Calculated properties

formula  space group  method  remark  alloy formation enthalpy from the R3m parent compounds GeSbTe₃ and SiSbTe₃ [meV/atom]
Si₂GeSb₃Te₉  Cm  MACE-MPA-0 (machine-learned potential)  doubtful: it includes the strain energy of another functional's geometry  -1.152